{"formula": "low-density amorphous InGaZnO4 (5.24 g/cm³)", "case": "In atom (with a share of the trapped electrons; neighbours O at 2.06 and 2.15 Å; H at 1.89 Å; nearest metal In at 2.76 Å; 1.55 Å from the defect) at an O vacancy holding one H (charge -1; as H on metal; the missing O was bonded to 2 In and 2 Zn; nearest metals In at 1.5 Å, In at 2.1 Å, Zn at 2.5 Å, Zn at 2.6 Å and Ga at 3.9 Å)", "xc": "HSE06 ΔSCF on r²SCAN geometries", "remark": "not checked against measurements; a learned potential made the glass; metals trap two of the electrons, and in HSE06 such forms are almost never as stable as charge +1; without the cell's charged background, about 0.2 eV higher per unit of positive charge", "ΔE_B(In 3d) with respect to the pristine-film In average [eV]": 0.48}
{"formula": "gas-phase ion-pair formation e⁻ + GeCl4(py) → GeCl4⁻ + pyridine⁺ + e⁻", "case": "py: pyridine", "xc": "B2GP-PLYP-D3(BJ)//ωB97X-D3(BJ)", "remark": "not checked against measurements", "thermochemical threshold at 0 K [eV]": 7.48}